First-principles data

| formula | space group | system | method | band gap by HSE06 with 50% exact exchange [eV] |
|---|---|---|---|---|
| AuAgCs₂ | No. 225 | share: 50 | HSE06 with 50% exact exchange | 0.33 |